| compound | system | functional | remark | σ$_{p}$ (direct multiphonon, 300 K, q = -1) [cm²] |
|---|---|---|---|---|
| baddeleyite-type hafnium(IV) oxide | Sr$_{Hf}$–H$_{i}$, spin magnetic moments of 1 and 0 μB in charge states 0 and -1, respectively | DD-r²SCAN + one-dimensional multiphonon theory with HSE06 coupling | one charge is never the lowest (negative U); the host also self-traps holes; from an extrapolated curve; near or past the s-wave limit, so it only shows fast capture; such values missed their lab check badly, and real capture can be far faster | 5.6e-14 |